Calculated properties

Ti₂RhPtAl₂ (P6̄m2) was studied in r²SCAN, where its zz component of the Pt electric-field-gradient tensor in its principal axis system equals 22.7 ×10²¹ V/m² and its η of the EFG at Pt equals 0.01.
Ca₄TaN₄ (P1̄) was studied in r²SCAN, where its magnetic moment equals 0.00 μB/atom.
NiSeO2 (P1) was studied in r²SCAN+U, where its rms vibrational amplitude of O in the a direction at 298 K equals 0.129 Å, its square root of the b-axis mean-square displacement of O at 298 K equals 0.104 Å and its root-mean-square displacement of oxygen along the c axis at 298 K equals 0.096 Å.
An O monovacancy in BaGa₂Si₂O₈ (C2/c) (site 8f at 0.25 0.12 0.0, in the growth that favours it most) was studied in r²SCAN with HSE06 band edges (remark: further charges may be stable), where its formation energy E_f of the defect with charge +2 for a Fermi level at the top of the valence band equals -4.53 eV.
Within r²SCAN, the 193Ir Mössbauer parameters of RhIrIn₄ (P4/mmm) is found to have a ΔE_Q(Ir) of -0.10 mm/s, a zz component of the Ir electric-field-gradient tensor in its principal axis system of -0.64 ×10²¹ V/m² and a η of the EFG at Ir of 0.00.
Nb on W's site in Sr2MgWO6 (I4/m) (in the growth that favours it most) was studied in r²SCAN with HSE06 band edges, where its formation energy with the Fermi level at midgap equals 0.00 eV.
Holes in SnS2 (R-3m) was studied in HSE06+SOC, where its S (300 K, doping 1e+18 cm⁻³) equals 713 μV/K, its S (300 K, doping 1e+19 cm⁻³) equals 514 μV/K, its S (300 K, doping 1e+20 cm⁻³) equals 318 μV/K and its S (300 K, doping 1e+21 cm⁻³) equals 138 μV/K.
Within r²SCAN+rVV10, the 197Au Mössbauer spectrum of HgAu2Te2 (C2/m) is found to have a ΔE_Q(Au) of -4.89 mm/s, a zz component of the Au electric-field-gradient tensor in its principal axis system of -45.9 ×10²¹ V/m² and a η of the EFG at Au of 0.18.
C15 LaRu2 (Fd-3m) was studied in r²SCAN (remark: The state that began with all its spins parallel has moments of quite other sizes, and lies 0.56 meV per spin above this order in r2SCAN, which is far less than in the model. So its spins don't follow the model, and none of these values can be relied on), where its Θ_CW equals 144 K and its maximum magnon velocity equals 24 km s⁻¹.
Au₂HfAl (P6₃/mmc) was studied in r²SCAN, where its magnitude of the Hf quadrupole coupling constant equals 915 MHz and its maximum hafnium nuclear quadrupole resonance (NQR) frequency equals 196 MHz.
CrGeOS (P1) was studied in r²SCAN, where its electron effective mass for density of states calculations equals 2.9 m0, its conduction-band effective DOS at 300 K equals 1.2e+20 cm^-3, its separation between the lowest conduction band and the next one of the same spin equals 0.53 eV, its effective mass (holes) equals 1.4 m0, its hole density-of-states effective mass equals 3.3 m0 and its 300 K effective density of valence-band states N_V equals 1.5e+20 cm^-3.
Ca₃Al (Pnma) was studied in r²SCAN, where its plasma frequency equals 1.07 eV, its root-mean-square Fermi velocity equals 2.30 ×10⁵ m/s, its figure of merit ρ_0λ equals 106 ×10⁻¹⁶ Ω m², its smallest intraband plasma frequency equals 0.68 eV, its ω_p,max equals 1.44 eV and its product of resistivity and electron mean free path along the most favourable axis equals 67.4 ×10⁻¹⁶ Ω m².
Within r²SCAN+rVV10, Ca₈Bi₃Sb₃ (C2) is found to have a one-dimensional r.m.s. amplitude of vibration of calcium atoms at 298 K of 0.119 Å, a one-dimensional r.m.s. amplitude of vibration of bismuth atoms at 298 K of 0.115 Å and a one-dimensional r.m.s. amplitude of vibration of antimony atoms at 298 K of 0.109 Å.
Within r²SCAN, Fr₂BiF₆ (P3̄m1) is found to have a minimum bismuth–fluorine bond distance d_min of 2.14 Å and a minimum francium–fluorine bond distance d_min of 3.16 Å.
Pb on Bi's site in Bi2Si2O7 (C2/m) (in the growth that favours it most) was studied in r²SCAN with HSE06 band edges, where its formation energy with the Fermi level at midgap equals -0.16 eV.
Within r²SCAN+SOC, LaAgSb₂ (P4/nmm) (remark: The undoped crystal's own electrons and holes change the coefficient by 10 μV/K or more up to 10²¹ per cm³ at 300 K, up to 10²¹ at 600 K and up to 10²¹ at 900 K, and the second set's often at heavier doping and lower temperature too. Those values, of which some even have their sign reversed, hang on the overlap, and on giving electrons and holes the same relaxation time. r2SCAN can close a real gap) is found to have an intrinsic thermopower at 300 K with a scattering rate proportional to the density of states of -34 μV/K and an intrinsic thermopower at 600 K with a scattering rate proportional to the density of states of -51 μV/K.
Within r²SCAN+rVV10, Sb(0001) on BaWO4(101) (scheelite structure) is found to have an interlayer distance at the interface of 2.96 Å.
Within r²SCAN+SOC, holes in C6H18O8P2Zn (C2/c) is found to have a S (300 K, doping 1e+21 cm⁻³) of 120 μV/K.
Within r²SCAN, La3Pt2Ga3 (P-62m) is found to have a η of the EFG at La of 0.22, a zz component of the Pt electric-field-gradient tensor in its principal axis system of 30.9 ×10²¹ V/m² and a η of the EFG at Pt of 0.00.
Ti₂Se₃ (R3̄) was studied in r²SCAN, where its Curie temperature (Tc) equals 73 K.
Rb2CaPd3F12 (P-1) was studied in r²SCAN, where its heat of formation equals -2.31 eV per atom.
Pt on Si's site in diamond cubic Si (Fd-3m) (in the growth that favours it most) was studied in r²SCAN with HSE06 band edges, where its formation energy E_f of the defect with charge 0 for a Fermi level at the top of the valence band equals 1.81 eV.
Within r²SCAN, the 197Au Mössbauer spectrum of Ba4Cu3Au (Pmm2) is found to have a ΔE_Q(Au) of 2.12 mm/s, a zz component of the Au electric-field-gradient tensor in its principal axis system of 19.9 ×10²¹ V/m² and a η of the EFG at Au of 0.16.
Within r²SCAN+U, La₇AgMn₈O₂₃ (Pm) is found to have an energy above the convex hull of 55 meV/atom, a DOS at the Fermi level of 0.09 per eV per atom, an unrenormalised electronic heat capacity coefficient of 8.6 mJ/(mol K²) and a theoretical density of 6.54 g/cm3.